First-principles data

rev-vdW-DF2 run on ordered Sc2Se0.5Te2.5 (space group Cm) finished: mean bond length between the Sc site and its 5 nearest neighbours = 2.882 Å